Simulation summary

Task: estimate the r²SCAN+rVV10 result for a surface O atom (bonded to 3 Hf; 4.7 Å below the adsorbate-free surface's top heavy atom; one of 3 alike) beside intact adsorbed acetylacetone (enol) on monoclinic HfO<sub>2</sub>(-111) fluorinated to 18.3 F atoms/nm² (coverage 0.76 per nm²) (remark: the surface is metastable, as it has a lower form; a bond of the surface opens).
Answer: length of the shortest oxygen–hafnium bond 2.04 Å and maximum bond distance r<sub>max</sub>(O–Hf) 2.10 Å